Calculated properties

| compound | symmetry | system | functional | remark | result |
|---|---|---|---|---|---|
| ZrCrAs$_{2}$ | #164 | - | r2SCAN | - | magnetic moment per atom 0.00 μB/atom |
| weberite-type Ba$_{2}$U$_{2}$O$_{7}$ | - | (011) surface plane | r2SCAN | may be polar | E$_{surf}$ 1.03 J/m² |
| MoAl$_{4}$ | #8 | - | r2SCAN | - | spin polarization P of the electric current (P < 0 for minority spin) 0.00 %; minimum directional plasma frequency 1.17 eV; intraband plasma frequency maximised over crystal directions 2.77 eV; ρ × λ 36.0 10⁻¹⁶ Ω m²; product of bulk resistivity and mean free path along the most favourable axis 22.3 10⁻¹⁶ Ω m²; product of bulk resistivity and mean free path along the least favourable axis 71.4 10⁻¹⁶ Ω m² |
| LaMnN$_{3}$ | #12 | - | r2SCAN | - | ρ$_{calc}$ 5.52 g/cm³; energy relative to competing phases 80 meV/atom; atomisation energy per atom 5.15 eV/atom |
| La$_{2}$Ir$_{4}$ZnGe$_{3}$ | #115 | - | r2SCAN | - | formation energy per atom -0.82 eV/atom |
| V5Ge3 | I4/mcm | - | r2SCAN, from the optical spectrum | - | free-carrier plasma energy 1.31 eV |
| Ga$_{2}$SbP | #122 | - | G0W0 with spin-orbit coupling | - | calculated E$_{gap}$ 1.54 eV |
| ScHfRh$_{2}$ | #225 | - | Eliashberg theory (on r2SCAN's linear response, with PBEsol's spin-orbit correction) | - | clean-limit coherence length (r2SCAN, with any SOC correction) 352 nm; product λ⟨ω²⟩ of EPC constant and mean square phonon frequency in r2SCAN, with any SOC correction 123 meV²; electron-phonon-coupling-weighted log-average phonon energy 11.1 meV |
| Hf$_{4}$C$_{3}$Sb | #194 | - | r2SCAN+rVV10 | - | magnetic moment per atom 0.00 μB/atom |
| LaZn$_{2}$ | #74 | - | PBEsol with the coupling to phonons | - | electronic heat capacity coefficient γ$_{el}$ 11.22 mJ/(mol K²) |
| LiSO$_{3}$Cl | #12 | - | r2SCANh | - | volume per atom 17.2 Å³/atom |
| YGa$_{2}$ | #191 | - | r2SCAN | - | electrical resistivity due to phonon scattering at 300 K in the direction of highest conductivity (r²SCAN plus any spin-orbit coupling correction) 23.11 μΩ cm |
| Hf$_{3}$Co$_{2}$Si$_{3}$ | #63 | - | r2SCAN, from the optical spectrum | - | free-carrier plasma energy 2.84 eV |
| BaSrMgWO6 | F-43m | - | HSE06 | - | calculated direct gap E$_{g}$^dir 4.41 eV |
| Mg2Pb2AsP3 | C2 | - | r2SCAN+rVV10 | - | ρ$_{calc}$ 4.88 g/cm³; energy relative to competing phases 208 meV/atom; atomisation energy per atom 3.14 eV/atom |
| Cu2FeSnSe4 | I-42m | (001) surface | r2SCAN | - | ionisation energy 5.04 eV |
| In$_{4}$Bi$_{3}$As | #215 | - | r2SCAN+rVV10 | - | shear modulus of elasticity 18 GPa; Young's modulus 46 GPa |
| Li$_{2}$CrO$_{4}$ | #31 | (110) surface plane, spin-restricted | r2SCAN | - | ionisation energy 7.37 eV |
| alpha-CaAlF$_{5}$ | #15 | - | r2SCAN+rVV10 | - | formation energy per atom -4.07 eV/atom |
| Ti$_{2}$Si$_{3}$ | #69 | - | r2SCAN | - | rms Fermi velocity 3.89 10⁵ m/s; a-axis plasma energy ħω_p 2.11 eV; ω$_{p}$,b 2.63 eV; unscreened plasma frequency along c 2.27 eV |
| Sc$_{2}$SiTe | #166 | - | r2SCAN+rVV10 | - | ρ$_{calc}$ 4.45 g/cm³; energy relative to competing phases 48 meV/atom; atomisation energy per atom 5.02 eV/atom; DOS(E$_{F}$) 0.15 per eV per atom |
| MgGaAl | I41/amd | - | r2SCAN | - | magnetic moment per atom 0.00 μB/atom |
| Cu5V2O10 | P21/c | - | HSE06, on the structure from r2SCAN+U | - | ε$_{∞}$ 4.59 |
| HgIn$_{2}$O$_{4}$ | #227 | - | HSE06 | - | calculated E$_{gap}$ 1.62 eV |